Calculated properties

Hf₂CN [No. 166]; DFT-PBEsol; lowest optical phonon frequency at Γ (imaginary shown as negative): 126.5 1/cm
Co2Pd2Fe [R3m]; PET-OMat-S (machine-learned potential); lowest optical phonon frequency at Γ (imaginary shown as negative): 39.95 1/cm
MoS2, sheet, +1% biaxial strain in its plane; LAK; lowest optical phonon frequency at Γ (imaginary shown as negative): 276.4 1/cm
PtNiGeSi [No. 26]; MACE-MPA-0 (machine-learned potential); lowest optical phonon frequency at Γ (imaginary shown as negative): 76.11 1/cm